At the r2SCAN+rVV10 level, CaY₃Sb₄S₁₂ (Pm) shows a formation energy from the elements of -1.25 eV atom⁻¹.

At the r2SCAN+rVV10 level, Pt3In2P2 (R-3m) shows a formation energy from the elements of -0.43 eV atom⁻¹.

At the r2SCAN level, Lu2Hf4Ta2C7O (R-3m) (no spin) shows a formation energy from the elements of -1.26 eV atom⁻¹.

According to r2SCAN, Ca₃Lu₂O₆ (P3̄m1) has a formation energy from the elements of -3.46 eV atom⁻¹.

According to r2SCAN, SO2 (Aea2) has a formation energy from the elements of -1.04 eV atom⁻¹.

According to HSE06, beta-Li₃N (P6₃/mmc) has a formation energy from the elements of -0.37 eV atom⁻¹. Experimentally, Li3N (P6/mmm) has a formation enthalpy of -164 kJ/mol.

According to r2SCAN, Pt₃Ga₂Si₄ (Pmmn) has a formation energy from the elements of -0.55 eV atom⁻¹.

At the r2SCAN level, TaGe₂ (Pnma) shows a formation energy from the elements of -0.15 eV atom⁻¹.

At the r2SCANh level, Ca₂₃ZrW₇PoO₄₈ (P1̄) shows a formation energy from the elements of -2.99 eV atom⁻¹.

According to r2SCAN, MgAl2SiP4 (I-42m) has a formation energy from the elements of -0.63 eV atom⁻¹.

At the r2SCAN level, Co₃Ni₄Al₄Si₁₄ (R3̄m) shows a formation energy from the elements of -0.34 eV atom⁻¹.

At the r2SCAN level, Tm₂Rh₃Ge₅ (C2/c) shows a formation energy from the elements of -0.80 eV atom⁻¹.

According to r2SCAN, Pd₆Si₂As (P6̄2m) has a formation energy from the elements of -0.56 eV atom⁻¹.

At the PBE0 level, Y7AlGeSi7O28 (P1) shows a formation energy from the elements of -3.22 eV atom⁻¹.

According to r2SCANh, Rb₂CoTe₃O₁₂ (R3̄m) has a formation energy from the elements of -1.26 eV atom⁻¹.

At the r2SCAN+rVV10 level, SrLuGa₃S₇ (P31c) shows a formation energy from the elements of -1.38 eV atom⁻¹.

At the r2SCAN+rVV10 level, InAl₂AsP₂ (Cmc2₁) shows a formation energy from the elements of -0.58 eV atom⁻¹.

At the r2SCAN level, ErCuO₂ (P6₃/mmc) shows a formation energy from the elements of -2.65 eV atom⁻¹.

According to r2SCAN+rVV10, Cu₄Al₆P₁₆S (Fd3̄m) has a formation energy from the elements of -0.35 eV atom⁻¹.

According to HSE06, InGa3SeS3 (P63/mmc) has a formation energy from the elements of -0.70 eV atom⁻¹.

According to r2SCAN, SmTa₂₆C₂₇ (Cm) has a formation energy from the elements of -0.56 eV atom⁻¹.

At the r2SCAN level, 2H-NbS2 (P63/mmc) shows a formation energy from the elements of -1.21 eV atom⁻¹. In experiments on NbS2 (phase not stated), the formation enthalpy is -356 kJ/mol (298.15 K).

At the r2SCAN level, Sc₂Zr₂Al₄C₇ (P3̄m1) shows a formation energy from the elements of -0.50 eV atom⁻¹.

At the r2SCAN level, Mg₃Pd₆Ga₂Bi (I4/mmm) shows a formation energy from the elements of -0.61 eV atom⁻¹.

At the r2SCAN level, TiTaC₂ (I4₁/amd) shows a formation energy from the elements of -0.90 eV atom⁻¹.

At the r2SCAN+rVV10 level, NaN₄ (I4₁/amd) shows a formation energy from the elements of -0.13 eV atom⁻¹.

According to r2SCAN, B19 WIr has a formation energy from the elements of -0.30 eV atom⁻¹.

At the r2SCAN level, NiRuP (F4̄3m) shows a formation energy from the elements of -0.59 eV atom⁻¹.

At the r2SCANh level, BaMg₂Ga₂N₄ (P4/m) shows a formation energy from the elements of -0.80 eV atom⁻¹.

According to r2SCAN+rVV10, kesterite Ag₂ZnSiS₄ has a formation energy from the elements of -0.60 eV atom⁻¹.

At the r2SCAN level, CsRbAg₂PdTe₃ (P2₁/m) shows a formation energy from the elements of -0.61 eV atom⁻¹.

At the r2SCAN+rVV10 level, CsLi₂Sb (Cmcm) shows a formation energy from the elements of -0.66 eV atom⁻¹.